Computed values

Q: What does LAK on r2SCAN geometries give for an In atom (bonded to 5 O and 1 H; to 6 O without the defect; 2.14 Å from the defect) at an O vacancy holding two H (charge 0; as two H on metals; the missing O was bonded to 2 In and 2 Zn; nearest metals In at 1.9 Å, In at 2.2 Å, Zn at 2.3 Å, Zn at 2.3 Å and Ga at 3.4 Å) in amorphous InGaZnO4 with a low mass density of 5.24 g cm⁻³ (remark: such values missed their lab check, which had only other elements; a learned potential made the glass)?
A: The nuclear quadrupole interaction constant C_Q(¹¹⁵In) is -240 MHz.